Calculated properties

Within transition-state theory on r2SCAN+rVV10, one Cl2 molecule in amorphous SiO2 of low density (at one cell's bottleneck, in a ring of 9 Si and 9 O atoms, centred 2.82 Å from the nearest atom of the undisturbed glass, closest contact Cl to O 2.96 Å) (remark: not checked against measurements; the glass is a bond-switching model; uncertain by an order of magnitude or more; a real film may be far more permeable) is found to have a log10 permeability coefficient (mol m⁻¹ s⁻¹ Pa⁻¹) for that cell at 200 °C, dilute gas of -15.2, a log10 permeability coefficient (mol m⁻¹ s⁻¹ Pa⁻¹) for that cell at 400 °C, dilute gas of -15.3 and a log10 permeability coefficient (mol m⁻¹ s⁻¹ Pa⁻¹) for that cell at 900 °C, dilute gas of -15.2.